Co at an interstitial site (Co_i) in 2H-molybdenum ditelluride was studied in G0W0@r²SCAN + r²SCAN+rVV10 relaxation energies (remark: a lower state may be missing; less sure for a partly filled d or f shell; not converged with the cell's size; not checked against measurements), where its transition level above valence band (0/-1) equals 0.70 eV.
S on O's site next to Sn on Si's site in alpha-quartz SiO2 (P3221) (net spin 1 μB at charge +1 and 0 μB at charge 0) was studied in HISS (remark: this method missed its lab check), where its transition level above valence band (+1/0) equals 1.98 eV and its transition level below conduction band (+1/0) equals 7.00 eV.
Within r²SCAN with HSE06 band edges, Zr on La's site in rhombohedral LaAlO3 (R-3c) (remark: less sure for a partly filled d or f shell; r2SCAN misplaces the host's 4f levels; a charge may not be stable; the host's gap may be too narrow; this method missed its lab check) is found to have a transition level above valence band (0/-1) of 5.30 eV and a transition level below conduction band (0/-1) of 0.02 eV.
A Ti monovacancy (VTi) in antiferrodistortive strontium titanium oxide (net magnetization 1 μB (q = -3), 0 μB (q = -4)) was studied in HSE06 (remark: one charge is never the lowest (negative U); depends on the cell's size; the host itself traps this carrier about as well; may include a distortion of the host itself), where its transition level above valence band (-3/-4) equals 0.56 eV and its transition level below conduction band (-3/-4) equals 2.80 eV.
Within DD-RSH-CAM, a Br-for-Te substitution (BrTe) in cubic zinc telluride (remark: spin-orbit coupling matters here, and is left out; this method missed its lab check) is found to have a transition level above valence band (+1/-1) of 2.19 eV and a transition level below conduction band (+1/-1) of 0.61 eV.
A Bi-for-In substitution (BiIn) in InAl3As4 (P-43m) (atomically ordered alloy) was studied in DD-RSH-CAM (remark: spin-orbit coupling matters here, and is left out), where its transition level above valence band (+2/+1) equals 0.65 eV, its transition level below conduction band (+2/+1) equals 1.61 eV, its transition level above valence band (+1/0) equals 1.13 eV and its transition level below conduction band (+1/0) equals 1.13 eV.
Zr on C's site in C (Fd-3m) (net spin 1 μB at charge +1 and 0 μB at charge 0) was studied in HSE06, where its transition level above valence band (+1/0) equals 0.47 eV and its transition level below conduction band (+1/0) equals 4.82 eV.
Within r2SCAN, the vacancy-vacancy pair (VTe–VTe) in zinc-blende cadmium telluride (F-43m) (global-minimum configuration found for each charge state) (remark: not checked against measurements) is found to have a transition level above valence band (+2/0) of 0.76 eV, a pressure coefficient of the transition level's height above the valence band (+2/0) of -190 meV/GPa and a pressure coefficient of the transition level's depth below the conduction band (+2/0) of 270 meV/GPa.
A C-for-La substitution (CLa) in cubic lanthanum(III) oxide (substitutional on Wyckoff letter d (multiplicity 24), surrounded by 6 oxygen atoms averaging 2.45 Å away) was studied in G0W0@r²SCAN + r²SCAN relaxation energies (remark: r2SCAN misplaces the host's 4f levels; a lower state may be missing; the host's gap may be too narrow; not converged with the cell's size; not checked against measurements), where its transition level above valence band (+1/-1) equals 3.62 eV.
Within DD-r²SCAN, the Si-vacancy pair (SiGa–VIn) in IGZO (P2/m) (with an ordered cation distribution, In sublattice site surrounded by 6 O at 2.19 Å on average, net spin moment 1 μB when the charge is -1 and 0 μB when it is -2) is found to have a transition level above valence band (-1/-2) of 1.93 eV and a transition level below conduction band (-1/-2) of 2.16 eV.
The Al-Ga pair (AlSn–GaSn) in rutile stannic oxide (P4_2/mnm) (global-minimum configuration found for each charge state) was studied in r2SCAN (remark: the pair may not be bound; not checked against measurements), where its transition level above valence band (-1/-2) equals 0.70 eV, its pressure coefficient of the transition level's height above the valence band (-1/-2) equals 4 meV/GPa and its pressure coefficient of the transition level's depth below the conduction band (-1/-2) equals 49 meV/GPa.
The Be-Be pair (BeGa–BeGa) in wurtzite gallium(III) nitride (global-minimum configuration found for each charge state) was studied in DD-r²SCAN (remark: the pair may not be bound; not checked against measurements), where its transition level above valence band (-1/-2) equals 1.50 eV, its pressure coefficient of the transition level's height above the valence band (-1/-2) equals -16 meV/GPa and its pressure coefficient of the transition level's depth below the conduction band (-1/-2) equals 53 meV/GPa.
Er replacing Ge in orthorhombic GeSe was studied in r²SCAN+rVV10 with HSE06 band edges + a hydrogenic model with r²SCAN's band mass (remark: this method missed its lab check; 4f levels left out), where its transition level above valence band (+1/0) equals 1.35 eV and its transition level below conduction band (+1/0) equals 0.01 eV.
Within r2SCAN, Ge on Al's site next to a vacancy of Al in alpha-Al2O3 (R-3c) (in its lowest form at each charge) (remark: not checked against measurements) is found to have a transition level above valence band (-1/-2) of 0.94 eV, a pressure coefficient of the transition level's height above the valence band (-1/-2) of 7 meV/GPa and a pressure coefficient of the transition level's depth below the conduction band (-1/-2) of 42 meV/GPa.
A Pt-for-Mg substitution (PtMg) in MgZn7Se8 (F-43m) (atomically ordered alloy) was studied in HSE06 (remark: spin-orbit coupling matters here, and is left out; less sure for a partly filled d or f shell; a charge may not be stable; the host's gap may be too narrow), where its transition level above valence band (-1/-2) equals 2.49 eV and its transition level below conduction band (-1/-2) equals 0.00 eV.
Within DD-RSH-CAM, a K-for-Al substitution (KAl) in Ga7AlAs8 (F-43m) (atomically ordered alloy) (remark: spin-orbit coupling matters here, and is left out; may be too deep; a charge may not be stable) is found to have a transition level above valence band (-1/-2) of 0.88 eV and a transition level below conduction band (-1/-2) of 0.83 eV.
Within G0W0@r²SCAN + r²SCAN relaxation energies, a vanadium-for-Al substitution in yttrium aluminum garnet (Y3Al5O12) (at the 16a Wyckoff position with 6 O nearest neighbours, average distance 1.92 Å) (remark: less sure for a partly filled d or f shell; the host's gap may be too narrow; not converged with the cell's size; not checked against measurements) is found to have a transition level above valence band (+2/+1) of 2.05 eV.
Within r2SCAN, the B-Be pair (BC–BeSi) in 4H-silicon carbide (global-minimum configuration found for each charge state) (remark: not checked against measurements) is found to have a transition level above valence band (-1/-2) of 1.67 eV, a pressure coefficient of the transition level's height above the valence band (-1/-2) of 0 meV/GPa and a pressure coefficient of the transition level's depth below the conduction band (-1/-2) of 2 meV/GPa.
Within r²SCAN+rVV10 on r²SCAN geometries, tin interstitial in amorphous HfO2 (averaged over cells with only the lowest-energy site of each counted) (remark: not checked against measurements; a learned potential made the glass) is found to have a transition level above valence band (+4/+2) of 1.53 eV.
Within HSE06, a complex of two neighboring Cl_S defects, one in each S plane, in free-standing single-layer 2H-WS2 (remark: such values missed their lab check) is found to have a transition level above valence band (0/-1) of 2.08 eV, a transition level below conduction band (0/-1) of 0.28 eV and a transition level relative to the vacuum level (0/-1) of -4.04 eV.
Within DD-RSH-CAM, a Nb-for-Mg substitution (NbMg) in MgZnSe2 (P-4m2) (atomically ordered alloy) (remark: less sure for a partly filled d or f shell) is found to have a transition level above valence band (+3/+2) of 0.35 eV, a transition level below conduction band (+3/+2) of 3.40 eV, a transition level above valence band (+2/+1) of 1.00 eV, a transition level below conduction band (+2/+1) of 2.75 eV, a transition level above valence band (+1/0) of 2.94 eV and a transition level below conduction band (+1/0) of 0.82 eV.
Within DD-r²SCAN, the Sr-vacancy pair (SrHf–VO) in m-hafnium dioxide (O sublattice position coordinated by 3 Hf atoms, mean separation 2.08 Å, total spin magnetization 1 μB (charge state +1), 0 μB (charge state 0)) (remark: one charge is never the lowest (negative U); the host itself traps this carrier about as well) is found to have a transition level above valence band (+1/0) of 0.96 eV and a transition level below conduction band (+1/0) of 5.62 eV.
Within HSE06, Ce on B's site in Al7BN8 (Cm) (an ordered alloy) (remark: less sure for a partly filled d or f shell; the host's gap may be too narrow; not checked against measurements) is found to have a transition level above valence band (+1/0) of 2.15 eV and a transition level below conduction band (+1/0) of 2.90 eV.
Within r²SCAN with HSE06 band edges, a C-for-O substitution (CO) in MgZnO2 (Pmc2_1) (chemically ordered alloy, host site 2a with 2 Mg/2 Zn coordination, d_avg = 1.98 Å) (remark: an unsure finite-size correction; the host's gap may be too narrow) is found to have a transition level above valence band (+6/+4) of 0.33 eV and a transition level below conduction band (+6/+4) of 3.53 eV.